Computed values

Q: What does HSE06+D3 give for C6H10S2 [P21/c] (-1.5% (001) biaxial strain)?
A: The electron effective mass m* is 0.79 m₀.

Q: What does rev-vdW-DF2 give for GaBr2 (gallium bromide) [Cm] (remark: doubtful: two programs disagree under rev-vdW-DF2)?
A: The electron effective mass m* is 0.76 m₀.